Computed values

Within GGA-PBEsol, ordered In0.5Al0.5S (space group Cm) is found to have an electron effective mass of 0.21 m0. Within r²SCAN, AlCo2GeMn2Ti2 (space group P-4m2) (remark: doubtful) is found to have a wavenumber of the lowest-lying optical phonon at the Brillouin zone centre (negative if imaginary) of 87.83 cm-1. Within r²SCAN, C6Ti5V (space group C2/m) is found to have a volume of 9.9 Å^3/atom. C5H8BrIN2OTe (space group P-1) was studied in HSE06+D3(BJ), where its wavenumber of the lowest-lying optical phonon at the Brillouin zone centre (negative if imaginary) equals 33.45 cm-1.